First-principles data

When a surface Cu atom (bonded to 9 Cu, and to Co of the adsorbate; level with the adsorbate-free surface's top heavy atom; one of 3 alike) beside the adsorbed product of the step Co(C5H5)(CO)* → Co(C5H5)* + CO* (earlier: CoCp(CO)2 dissociates at its bond to CO) on pristine Cu(111) (coverage 1.14 per nm²) is calculated with r²SCAN+rVV10 (remark: may be in another magnetic state; the product may have lower forms), the shortest bond length Cu-Cu is 2.46 Å, the longest bond length Cu-Cu is 2.60 Å and the bond length Cu-Co (to the adsorbate) is 2.35 Å.